Calculated properties

formula & symmetry & theory & average net Bader charge per Ca atom [e] & average net Bader charge per Cu atom [e] & average net Bader charge per Si atom [e] \\
\hline
CaCuSi$_{2}$ (calcium copper silicide) & #11 & DFT (r2SCAN) & 1.38 & -0.42 & -0.48 \\